{"formula": "Ge2S3", "sg": "R-3", "xc": "rVV10", "remark": "without LO-TO splitting", "maximum zone-center phonon frequency (no LO-TO splitting) [cm-1]": 274}
{"formula": "Rb2SeBr4", "sg": "I4/mmm, no. 139", "xc": "DFT-PBEsol", "remark": "without LO-TO splitting", "maximum zone-center phonon frequency (no LO-TO splitting) [cm-1]": 180}
{"formula": "In3Ga3SSe5", "sg": "Cm, no. 8", "case": "+0.5% biaxial strain in the (001) plane", "xc": "SevenNet-0+D3(BJ) (machine-learned potential)", "remark": "without LO-TO splitting", "maximum zone-center phonon frequency (no LO-TO splitting) [cm-1]": 283}
{"formula": "SiGe2S6", "sg": "Fdd2, no. 43", "xc": "DFT-PBEsol", "remark": "without LO-TO splitting", "maximum zone-center phonon frequency (no LO-TO splitting) [cm-1]": 537}